Simulation summary

Pt6HfCr [No. 123] by r²SCAN -> density of states within about 0.2 eV of the Fermi energy 0.850 states/eV per atom, spin polarization near the Fermi level 36.32 %, maximum spin magnetic moment on a single atom 3.447 μB